Calculated properties

amorphous phase of In-Ga-Zn-O with 5:1:3 cation stoichiometry, O atom (bonded to 2 In and 2 Zn at 1.94 to 2.22 Å), no defects, quench #2 / HSE06 on r2SCAN geometries (remark: such values missed their lab check; a learned potential made the glass) / ¹⁷O C_Q 3.18 MHz
amorphous InGaZnO4 cooled from the melt at 3 K/ps, O atom (bonded to 1 In, 1 Ga and 1 Zn; 3.58 Å from the defect) at an O vacancy (charge 0; the missing O was bonded to 1 In, 1 Ga and 1 Zn; nearest metals In at 1.7 Å, Zn at 2.0 Å, Ga at 2.1 Å, Zn at 2.8 Å and Ga at 3.1 Å) / HSE06 on r2SCAN geometries (remark: such values missed their lab check; a learned potential made the glass; it may ionize in a larger cell) / ¹⁷O C_Q 5.11 MHz
amorphous phase of In-Ga-Zn-O with 1:3:2 cation stoichiometry, O atom (bonded to 1 In, 2 Ga and 1 Zn at 1.92 to 2.10 Å), no defects, quench #1 / LAK on r2SCAN geometries (remark: such values missed their lab check; a learned potential made the glass) / ¹⁷O C_Q 2.37 MHz
amorphous indium zinc oxide with an atomic In:Zn ratio of 1:2, O atom (bonded to 2 In and 2 Zn at 1.94 to 2.34 Å), no defects, quench #2 / r2SCAN (remark: such values missed their lab check; a learned potential made the glass; the sign means little, as η is near 1) / ¹⁷O C_Q -2.04 MHz / η_Q 0.92
glassy In2O3, O atom (bonded to 4 In; 2.92 Å from the defect) at an O vacancy holding one H (charge +1; as H on metal; the missing O was bonded to 3 In; nearest metals In at 2.1 Å, In at 2.3 Å, In at 3.1 Å, In at 3.7 Å and In at 3.9 Å) / HSE06 on r2SCAN geometries (remark: such values missed their lab check; a learned potential made the glass; includes a lasting rearrangement of the glass) / ¹⁷O C_Q -3.28 MHz
amorphous indium zinc oxide with an atomic In:Zn ratio of 1:3, O atom (bonded to 1 In and 3 Zn at 1.97 to 2.14 Å), no defects, quench #3 / HSE06 on r2SCAN geometries (remark: such values missed their lab check; a learned potential made the glass) / ¹⁷O C_Q -2.34 MHz
amorphous In-Ga-Zn oxide (In:Ga:Zn = 3:2:1), O atom (bonded to 2 In and 1 Ga; 3.31 Å from the defect) at an O vacancy (charge 0; the missing O was bonded to 3 In and 1 Ga; nearest metals In at 1.4 Å, Ga at 2.1 Å, In at 2.3 Å, In at 2.6 Å and Zn at 3.3 Å) / r2SCAN (remark: such values missed their lab check; a learned potential made the glass; it may ionize in a larger cell) / ¹⁷O C_Q 5.58 MHz / η_Q 0.41
amorphous phase of In-Ga-Zn-O with 1:4:1 cation stoichiometry, O atom (bonded to 2 Ga and 1 Zn at 1.81 to 1.89 Å), no defects, quench #1 / LAK on r2SCAN geometries (remark: such values missed their lab check; a learned potential made the glass) / ¹⁷O C_Q 5.38 MHz
amorphous phase of In-Ga-Zn-O with 1:1:2 cation stoichiometry, O atom (bonded to 2 In and 1 Zn; 2.87 Å from the defect) at interstitial H (charge -1; as a hydroxyl; nearest metals Ga at 2.5 Å, In at 2.7 Å, Ga at 2.8 Å, In at 3.0 Å and Zn at 3.1 Å) / HSE06 on r2SCAN geometries (remark: such values missed their lab check; a learned potential made the glass; the structure isn't a minimum in HSE06; metals trap two of the electrons, and in HSE06 such forms are almost never as stable as charge +1; includes a lasting rearrangement of the glass) / ¹⁷O C_Q 5.91 MHz
amorphous indium gallium oxide with an atomic In:Ga ratio of 2:1, O atom (bonded to 4 In; 3.03 Å from the defect) at an O vacancy (charge 0; the missing O was bonded to 3 In and 1 Ga; nearest metals In at 1.7 Å, In at 2.0 Å, Ga at 2.2 Å, In at 2.7 Å and Ga at 3.3 Å) / r2SCAN (remark: such values missed their lab check; a learned potential made the glass; includes a lasting rearrangement of the glass) / ¹⁷O C_Q 1.06 MHz / η_Q 0.29
amorphous phase of In-Ga-Zn-O with 4:2:3 cation stoichiometry, O atom (bonded to 1 In and 2 Ga; 2.58 Å from the defect) at interstitial H (charge -1; as H on metal; nearest metals In at 1.9 Å, Ga at 2.0 Å, Ga at 2.1 Å, Ga at 2.8 Å and Zn at 3.4 Å) / HSE06 on r2SCAN geometries (remark: such values missed their lab check; a learned potential made the glass; usually not the lowest form at this charge) / ¹⁷O C_Q 5.05 MHz
amorphous In-Ga oxide (In:Ga = 1:5), O atom (bonded to 1 In and 2 Ga at 1.81 to 2.21 Å), defect-free, quenched sample 2 / HSE06 on r2SCAN geometries (remark: such values missed their lab check; a learned potential made the glass) / ¹⁷O C_Q 4.42 MHz